Computed values

According to PBE0-D3(BJ), the gas-phase reaction SeF → Se + F has a Se-F bond length to the leaving ligand in the reactant of 1.737 Å, a total Wiberg-Mayer bond order to the leaving ligand of 0.87, a relaxed force constant of the dissociating bond of 450 N/m, a Bader fragment charge of the leaving ligand before dissociation of -0.59 e and a D_e to unrelaxed fragments of 333 kJ mol⁻¹.